Computed values

DFT-r2SCAN gives HfAuSi (space group C2/m) a colour CIELAB (L*) of 77, a colour CIELAB (a*) of -2, a colour CIELAB (b*) of 2 and a colour CIELAB (C*) of 3.